Computed values

amorphous In-Zn oxide (In:Zn = 1:5), Zn atom (bonded to 4 O; 3.51 Å from the defect) at interstitial H (charge +1; as a hydroxyl; nearest metals Zn at 2.3 Å, Zn at 2.4 Å, Zn at 2.5 Å, Zn at 2.5 Å and Zn at 2.8 Å) by r2SCAN (remark: such values missed their lab check; a learned potential made the glass) -> quadrupole coupling C_Q of ⁶⁷Zn 37.9 MHz, field-gradient asymmetry η 0.51